Simulation summary

Compound  Space group  Case  Method  Remark  Result
a shorted capacitor of polar (Pca21) ZrO2 (111) between Ru(0001) electrodes  -  6 cation planes thick, hcp Ru strained to fit the film, abrupt single-domain model, polarization counted from cubic fluorite, with 1/2 O added and 1/2 H added for each outermost cation at its top interface, polarized toward the top interface  PBEsol with a finer k-mesh on r2SCAN+rVV10 geometries  the same calculation in HSE06 missed its lab check  electron Schottky barrier height with polarization pointing away from the interface 1.45 eV; electron Schottky barrier height with polarization pointing toward the interface 1.99 eV; hole SBH at the interface on the tail side of the polarization vector 2.38 eV; hole barrier height for polarization directed toward the interface 1.84 eV
GaAs  F4̄3m, #216  substitutional N on the As site at a perfect screw dislocation, Burgers vector 1/2⟨110⟩, line along ⟨110⟩, core structure: glide set, reconstructed with a double period, one defect per 16.0 Å of line  HSE06 on r2SCAN geometries  the same calculation in r2SCAN missed its lab check in Si  defect–dislocation binding energy for q = 0, positive for attraction 0.57 eV
bare Co(0001)  -  C atom (in C2H5Zn; bonded to 2 H, C and Zn) of the adsorbed product of the step ZnEt2 → ZnEt* + Et*, coverage 1.19 per nm²  r2SCAN+rVV10  the product may have lower forms  C–H bond length 1.09 Å; C-C bond distance 1.53 Å; C–Zn bond length 1.96 Å; z coordinate relative to the highest non-hydrogen atom of the slab without adsorbate 4.0 Å
dissociation of adsorbed SiBr₂CH₃ into adsorbed CH₃ and SiBr₂ on Si-terminated hexagonal MoSi₂(101̄1)  -  -  r2SCAN+rVV10//rev-vdW-DF2  not checked against measurements  Δ_rE for separately adsorbed species -0.49 eV
V2N  P-31m  C migration by the interstitial mechanism, on the way C takes a site of N and pushes that atom out  PBEsol on rescaled r2SCAN geometries  not checked against measurements; the lowest interstitial has a host atom off its site, which may take a high barrier to reach; in the undisturbed crystal it would dissolve less, bind to vacancies more strongly and perhaps move faster  classical migration barrier in the [001] direction (no zero-point correction) 2.79 eV; E_m along [001] (incl. r2SCAN ZPE) 2.78 eV
monoclinic HfO2  P21/c  F on O's site next to Nb on Hf's site, charge +1, spin 1/2, on the O site with 3 Hf at a mean 2.08 Å, about C1 symmetry, nucleus: Nb with 6 O at 1.99 to 2.21 Å and 1 F at 2.22 Å, part of the defect and with the most spin  DD-PBE0 on HSE06 geometries  transition-metal guests' couplings missed their lab check; much of the isotropic part may be the PAW potential's error; the PAW potential put a test molecule's isotropic part far off; the orbital term is left out, and may be large  ⁹³Nb isotropic hyperfine coupling constant -272 MHz
sapphire (Al₂O₃)  -  C–Ca defect pair (C_{Al}–Ca_{Al}), charge -3, spin 1/2, about C1 symmetry, nucleus: Al with 3 O at 1.77 to 1.86 Å and 1 C at 2.04 Å, 2.04 Å from the atom with the most spin  r2SCAN on HSE06 geometries  the isotropic part lacks core polarization  a_iso(²⁷Al) 18.2 MHz; ²⁷Al dipolar hyperfine coupling b (A_∥ = a_iso + 2b) 3.36 MHz
rock-salt MgO  -  Mg-site Tc, charge +3, spin 1, about D4h symmetry, nucleus: O with 6 Mg at 2.08 to 2.14 Å, 3.6 Å from the atom with the most spin, mean of 8 alike  r2SCAN on HSE06 geometries  -  oxygen-17 quadrupole coupling constant (QCC) -0.20 MHz; site spin magnetisation (Voronoi-cell integration) -0.001 electrons
Ru(0001)-(2×2) with 0.25 ML of O in hcp sites  -  F atom (in C4F5; bonded to C; F-C 1.39 Å; one of 3 alike) of reacted hexafluorobutadiene (split into F (on Ru) and C4F5 (on O and Ru)), coverage 0.99 per nm²  RPBE ΔSCF on r2SCAN+rVV10 geometries  not checked against measurements; other products may be lower  core-level F 1s binding-energy shift (relative to F bonded to C in gaseous C4F6, a weighted mean over 6 such atoms, after adding the adsorbate-free surface's work function) -3.61 eV
the gas-phase dissociation RhCp(CO)(thf) → RhCp(thf) + CO  -  thf: tetrahydrofuran  ωB97M-V//ωB97X-D3(BJ)  not checked against measurements; far from the other functionals  bond dissociation energy (BDE) at 0 K 1.92 eV
amorphous Ga-Zn mixed oxide with a molar Ga-to-Zn ratio of 1:2  -  O atom (bonded to 1 Ga and 3 Zn; 3.53 Å from the defect) at an O vacancy holding two H (charge +2; as one H on metal and a hydroxyl; the missing O was bonded to 1 Ga and 3 Zn; nearest metals Zn at 1.7 Å, Zn at 2.0 Å, Zn at 2.9 Å, Ga at 3.0 Å and Zn at 3.1 Å)  HSE06 on r2SCAN geometries  such values missed their lab check; a learned potential made the glass; includes a lasting rearrangement of the glass; the sign means little, as η is near 1  ¹⁷O quadrupole coupling constant (C_Q) -2.04 MHz
tetragonal (P42/nmc) ZrO2 with Sr on 6.25% of the cation sites and compensating vacancies on 3.12% of the O sites  -  clamped to the polar phase's (111) plane at -2% biaxial strain, in its own lowest orientation, one quasi-random Zr30Sr2O62 cell  r2SCAN  not checked against measurements; the tetragonal cell has distorted in this method  smallest pseudocubic lattice constant 5.147 Å; intermediate pseudo-cubic cell parameter 5.177 Å; long-axis lattice parameter of the pseudocubic cell 5.271 Å
thermal ALD of Cu on Cu(111) from [Cu(iPr-amd)]2, then H2O  -  doses: 10 Pa for 2 s then 100 Pa for 10 s, with 5 s purges, iPr-amd: N,N'-diisopropylacetamidinate  a mean-field microkinetic model on r2SCAN+rVV10//rev-vdW-DF2 (worse than guessing on published processes)  this model missed its lab check; the precursor already loosens a ligand as it lands; the model has no sink for the precursor's carbon, so any that stays limits growth; unlimited, CVD-like growth from an endless supply of gas, with solid C favoured  net GPC (Cu, 300 °C) 110000 atoms/nm²; net GPC (Cu, 400 °C) 200000 atoms/nm²
diamond cubic Si  Fd-3m  As on Si's site next to interstitial Si, net spin 0 μB at charge +1 and 1 μB at charge 0  HISS  it has rearranged away from the named sites; such values missed their lab check  vertical emission energy for radiative capture of an electron by the defect in charge state +1 0.51 eV; vertical excitation energy from the defect level to the CBM, initial charge state 0 1.25 eV; photon energy of vertical emission on hole capture at charge 0, if radiative 0.17 eV; vertical optical transition energy for hole ionization at q = +1 0.91 eV
BCl₃/IrO₂(110) adsorption system with a bare substrate  -  coverage 0.83 per nm², intact  r2SCAN+rVV10  the thin slab distorts; at best metastable, as a reacted form is lower in r2SCAN+rVV10  net atoms-in-molecules (Bader) charge on the adsorbate 0.45 e; Δφ upon adsorption -0.13 eV
Pt₂Si  I4/mmm, #139  substrate-free layer, 3.08 nm thick, parallel to the (001) plane, 21 atomic layers, both faces Si-terminated  r2SCAN  this method missed its lab check on elements' work functions  work function Φ 4.94 eV